DFT results

Compound	Space group	Case	Theory	Remark	Lowest eigenvalue of the saddle-point elastic dipole tensor relative to the orientation-averaged ground state (positive for lattice expansion) [eV]	Intermediate principal value of the saddle-point elastic dipole tensor relative to the orientation-averaged ground state (positive = expansive) [eV]	Largest eigenvalue of ΔP_ij = P_ij(saddle) − ⟨P_ij(ground state)⟩ averaged over orientations (positive for lattice expansion) [eV]
4H-silicon carbide	P63mc, hexagonal	interstitial ruthenium diffusion, path: the lowest for long-range travel within one plane, charge +2	DFT-PBEsol	a rival form or path lies close; not checked against measurements	-1.6	7.8	17.8
bixbyite indium(III) oxide	Ia-3, cubic	interstitial silicon diffusion, path: the lowest for long-range travel, charge +4	DFT-HSE06	not checked against measurements	-18.7	-1.8	-0.3
α-quartz SiO2	P3221	V migration by the interstitial mechanism, path: the lowest for long-range travel along one line, charge +2	DFT-r2SCAN	the supercell may bias an open shell's anisotropy; not checked against measurements	-3.9	-0.8	4.2
gallium(III) arsenide	-	interstitial hydrogen diffusion, path: the lowest for long-range travel, charge -1	DFT-HSE06	the same calculation in r2SCAN missed its lab check	-6.2	-4.7	10.7
iridium	-	diffusion of iridium-site silicon via iridium vacancies, path: the lowest for long-range travel	RPBE	the same calculation in PBEsol missed its lab check	2.1	2.4	14.3
monoclinic zirconium dioxide	-	interstitial helium diffusion, path: the lowest for long-range travel within one plane, charge 0	DFT-HSE06	not checked against measurements	1.1	7.7	10.1
magnesia	-	diffusion of oxygen-site chlorine via oxygen vacancies, path: the lowest for long-range travel, charge +3	DFT-HSE06	a rival form or path lies close; an unconfirmed saddle; not checked against measurements	-4.1	2.1	17.1
HfO2	Pca21	Mn migration by the interstitial mechanism, path: the lowest for long-range travel along one line, charge 0	DFT-r2SCAN	a change of spin could lower the barrier; a rival form or path lies close; the supercell may bias an open shell's anisotropy; not checked against measurements	-2.8	6.3	17.3
aluminum nitride	-	diffusion of aluminum-site calcium via aluminum vacancies, path: the lowest for long-range travel within one plane, charge -4	DFT-PBEsol	the pair may not be bound; not checked against measurements	-12.0	1.2	5.6
α-aluminum oxide	-	interstitial chlorine diffusion, path: the lowest for long-range travel, charge +1	DFT-HSE06	a rival form or path lies close; not checked against measurements	-16.4	-2.9	11.9
silicon	-	interstitial germanium diffusion, path: the lowest for long-range travel, charge 0	DFT-HSE06	a rival form or path lies close; the same calculation in r2SCAN missed its lab check	-2.7	-0.6	6.6
monoclinic gallium(III) oxide	-	interstitial tin diffusion, path: the lowest for long-range travel along one line, charge +2	DFT-r2SCAN	a rival form or path lies close; not checked against measurements	-10.4	4.5	10.5
anatase (titania)	-	interstitial nitrogen diffusion, path: the lowest for long-range travel, charge +3	DFT-PBEsol	not checked against measurements	-5.8	-0.1	4.8
rutile germania	P42/mnm, tetragonal	diffusion of germanium-site silicon via germanium vacancies, path: the lowest for long-range travel along one line, charge -4	DFT-HSE06	a rival form or path lies close; not checked against measurements	-3.6	7.9	22.3
titanium mononitride	-	diffusion of titanium-site tantalum via titanium vacancies, path: the lowest for long-range travel	RPBE	not checked against measurements	4.3	5.9	29.7
rhodium metal	-	diffusion of rhodium-site vanadium via rhodium vacancies, path: the lowest for long-range travel	RPBE	a rival form or path lies close; the same calculation in PBEsol missed its lab check	1.3	1.4	10.6
Nb	Im-3m	Ag migration by the vacancy mechanism, path: the lowest for long-range travel, on Nb's site, paired with a vacancy of Nb	DFT-r2SCAN	a rival form or path lies close; the same calculation in PBEsol missed its lab check	-5.3	4.3	4.3
Cu	Fm-3m	Zr migration by the vacancy mechanism, path: the lowest for long-range travel, on Cu's site, paired with a vacancy of Cu	RPBE	the same calculation in PBEsol missed its lab check	-1.5	2.1	6.0
germanium	-	diffusion of germanium-site tellurium via germanium vacancies, path: the lowest for long-range travel, charge -2	DFT-HSE06	the same calculation in r2SCAN missed its lab check	-4.0	0.9	2.6
aluminum	-	diffusion of aluminum-site manganese via aluminum vacancies, path: the lowest for long-range travel	DFT-r2SCAN	a rival form or path lies close; the same calculation in PBEsol missed its lab check	-0.5	2.5	7.3
gallium(III) phosphide	-	interstitial nitrogen diffusion, path: the lowest for long-range travel, charge -1	DFT-HSE06	not checked against measurements	-4.3	2.8	3.1
tungsten	-	interstitial helium diffusion, path: the lowest for long-range travel	RPBE	the same calculation in PBEsol missed its lab check	-1.3	1.3	1.7
zinc blende SiGe	-	interstitial manganese diffusion, an ordered alloy, path: the lowest for long-range travel, charge +1	DFT-r2SCAN	not checked against measurements	1.3	2.0	6.0
cubic diamond (carbon)	-	interstitial helium diffusion, path: the lowest for long-range travel, charge 0	DFT-PBEsol	the same calculation in r2SCAN missed its lab check	-13.0	11.0	11.0
alpha-beryllia	-	interstitial carbon diffusion, path: the lowest for long-range travel, charge -2	DFT-HSE06	a rival form or path lies close; not checked against measurements	-10.8	1.8	12.6
beta-silicon nitride	-	interstitial boron diffusion, path: the lowest for long-range travel along one line, charge +1	DFT-r2SCAN	not checked against measurements	2.3	4.8	23.5
C54 titanium disilicide	Fddd, orthorhombic	diffusion of titanium-site tin via titanium vacancies, path: the lowest for long-range travel along one line	RPBE	a rival form or path lies close; not checked against measurements	0.0	8.1	15.9
hexagonal lanthana	-	diffusion of oxygen-site fluorine via oxygen vacancies, path: the lowest for long-range travel within one plane, charge +3	DFT-PBEsol	the pair may not be bound; a rival form or path lies close; not checked against measurements	1.0	4.2	5.9
HZO	Pc, monoclinic	interstitial sodium diffusion, an ordered alloy, path: the lowest for long-range travel along one line, charge +1	DFT-PBEsol	a rival form or path lies close; not checked against measurements	-7.2	3.5	19.2